Simulation summary

Within r2SCAN+rVV10, a neutral vacant Sc site (14-fold site) in ordered Sc4.5Al1.5N [P-3m1] (pure-element reservoirs, 28-atom supercell) (remark: doubtful: it includes the strain energy of another functional's geometry) is found to have a defect formation energy of 2.7 eV.